First-principles data

PdTe (R$\bar{3}$m) | r2SCAN+rVV10 | states at Fermi level with spin-orbit coupling: 0.50 per eV per atom
PaOBr2 (R3m) | r2SCAN+rVV10 | states at Fermi level with spin-orbit coupling: 0.11 per eV per atom
BiCaFeLaO$_6$ (Pc) | r2SCAN+U | states at Fermi level with spin-orbit coupling: 0.07 per eV per atom
MnPt$_2$Te$_6$ (C2/m) | r2SCAN+rVV10 | states at Fermi level with spin-orbit coupling: 0.34 per eV per atom
Sc6IrTe2 (P-62m) | r2SCAN meta-GGA | states at Fermi level with spin-orbit coupling: 0.97 per eV per atom
Hf$_2$NbSe$_6$ (C2/m) | r2SCAN+rVV10 | states at Fermi level with spin-orbit coupling: 0.35 per eV per atom
CoNiTe$_2$ (Ibam) | r2SCAN+rVV10 | states at Fermi level with spin-orbit coupling: 0.56 per eV per atom
CuSbTe (C2/m) | r2SCAN+rVV10 | states at Fermi level with spin-orbit coupling: 0.09 per eV per atom